First-principles data

[r2SCAN+rVV10] Ta2O5 (Cmmm), N substituting for O (site 2 of 3), 20% N (remark: doubtful): calculated width of the largest electronic gap close to EF = 0.344 eV; vs experimental value: undoped Ta2O5 (phase not stated): band gap 3.9 eV